First-principles data

Ga$_4$MgS$_7$ (Pmn2$_1$) by DFT-r2SCAN -> formation energy -0.89 eV/atom
CrSmGe$_3$ (P6$_3$/mmc) by DFT-r2SCAN -> formation energy -0.43 eV/atom
NpNi$_2$K$_2$S$_4$ (C2/m) by DFT-r2SCAN -> formation energy -1.29 eV/atom
W$_5$Nb$_2$Ta (I4/mmm) by DFT-r2SCAN -> formation energy -0.06 eV/atom
Al$_4$RuCo$_3$ (P4/mmm) by DFT-r2SCAN -> formation energy -0.57 eV/atom
SnCrAgSe$_4$ (Imma) by DFT-r2SCAN -> formation energy -0.55 eV/atom
C$_{17}$H$_{14}$Cl$_2$N$_2$O$_2$ (P$\bar{1}$) by r²SCAN+rVV10 -> formation energy -0.14 eV/atom
RhNb (P4/mmm) by DFT-r2SCAN -> formation energy -0.45 eV/atom
Fe$_2$MgYO$_6$ (P1) by r²SCAN+U -> formation energy -2.40 eV/atom
DyZn5Al3 (I4/mmm) by DFT-r2SCAN -> formation energy -0.27 eV/atom
La2Sc3Ga4 (P21/c) by DFT-r2SCAN -> formation energy -0.67 eV/atom
potassium heptafluoroprotactinate(V) (K$_2$PaF$_7$) (C2/c) by DFT-r2SCAN -> formation energy -3.77 eV/atom
ZrLi$_2$GeTe$_4$ (P2/m) by r²SCAN+rVV10 -> formation energy -0.82 eV/atom
NiBiF$_6$ (P312) by r²SCAN+U -> formation energy -2.21 eV/atom
Mo$_2$TiSe$_4$S$_2$ (P3m1) by r²SCAN+rVV10 -> formation energy -0.95 eV/atom
InAu$_2$Ba (Pnma) by DFT-r2SCAN -> formation energy -0.68 eV/atom